{"compound": "MgLaInO4", "space_group": "#107", "method": "TPSS", "hole mass (harmonic mean over directions) [m_e]": 2.006}
{"compound": "La2ScYO6", "space_group": "#123", "method": "GGA-PBE", "remark": "doubtful", "hole mass (harmonic mean over directions) [m_e]": 0.714}
{"compound": "Sn2Ge3SiN8", "space_group": "C2", "system": "+3.6% biaxial strain in the (001) plane, other dimensions held", "method": "PBE+D3", "remark": "doubtful", "hole mass (harmonic mean over directions) [m_e]": 1.746}
{"compound": "CsTlCl3", "space_group": "Fm-3m", "system": "-1% uniaxial strain along [110]", "method": "GGA-PBEsol", "remark": "doubtful", "hole mass (harmonic mean over directions) [m_e]": 0.573}
{"compound": "CdZn3Se2Te2", "space_group": "#6", "method": "r²SCAN", "remark": "doubtful", "hole mass (harmonic mean over directions) [m_e]": 0.487}
{"compound": "K2La2Ti3O10", "space_group": "#139", "system": "+1.6% biaxial strain parallel to (110)", "method": "GGA-PBE", "remark": "doubtful", "hole mass (harmonic mean over directions) [m_e]": 1.927}
{"compound": "ordered W0.5Mo0.5O3", "space_group": "#35", "system": "uniaxially strained by +3% along [001], zero transverse strain", "method": "r²SCAN", "remark": "doubtful", "hole mass (harmonic mean over directions) [m_e]": 1.620}
{"compound": "BaSnS2", "space_group": "#14", "system": "uniaxial strain ε = +1% along [010]", "method": "r²SCAN", "hole mass (harmonic mean over directions) [m_e]": 0.501, "energy relative to the unstrained cell [meV/atom]": 0.374, "uniaxial stress, positive in tension [GPa]": 0.398}
{"compound": "barium aluminum niobate (Ba2AlNbO6)", "space_group": "#123", "method": "DFT-LDA", "remark": "doubtful", "hole mass (harmonic mean over directions) [m_e]": 1.373}
{"compound": "Mg4TeSe3", "space_group": "R3m", "method": "GGA-PBE", "hole mass (harmonic mean over directions) [m_e]": 0.505, "shear modulus (Hill average) [GPa]": 15.05, "Young's modulus (Hill average) [GPa]": 40.27, "elastic constant C11 [GPa]": 65.97, "elastic constant C12 [GPa]": 30.89}
{"compound": "PbSeO3", "system": "sheet, +3% biaxial strain in its plane", "method": "WC", "hole mass (harmonic mean over directions) [m_e]": 2.619}
{"compound": "Cd3ZnS4", "space_group": "P3m1", "system": "-2.4% biaxial strain in the (0001) plane", "method": "DFT-LDA", "hole mass (harmonic mean over directions) [m_e]": 0.338, "energy relative to the unstrained cell [meV/atom]": 9.472, "mean in-plane stress, positive in tension [GPa]": -2.717}